At the rev-vdW-DF2 level, N absorbed interstitially just beneath the CoSi(100) surface with Co/Si termination (weakest-bound N at 10.3 atoms/nm² (8/cell), most stable subsurface site at depth ≤ 2.15 Å, others still adsorbed) (remark: metastable, as a structure with a displaced host atom lies lower) shows a height of N above the clean surface's top atoms of -0.09 Å, a distance from N to the nearest Si of 1.74 Å, a distance from N to the nearest Co of 2.00 Å, a distance from N to the nearest other N of the layer of 2.71 Å and a Bader charge of N of -1.79 e.

At the rev-vdW-DF2 level, Si/Ti-terminated C54-TiSi$_2$(131) slab with N in a subsurface interstitial position (axes a < b < c, 1.4 N atoms/nm², most stable site at most 2.15 Å below the surface) shows a height of N above the clean surface's top atoms of -0.64 Å, a distance from N to the nearest Si of 1.81 Å, a distance from N to the nearest Ti of 1.91 Å and a Bader charge of N of -1.94 e.

According to rev-vdW-DF2, N adsorbed on Al-terminated Al$_3$Ti(110) (N adlayer at 10.0 at./nm² (7 at./cell), energetically preferred site of the most weakly held atom, rest of the layer still on the surface) (remark: the layer reconstructs the surface, and other reconstructions may be lower; metastable, as a structure with a displaced host atom lies over 1 eV lower) has a height of N above the clean surface's top atoms of 0.52 Å, a distance from N to the nearest Al of 1.80 Å, a distance from N to the nearest Ti of 1.86 Å, a distance from N to the nearest other N of the layer of 2.74 Å and a Bader charge of N of -1.95 e.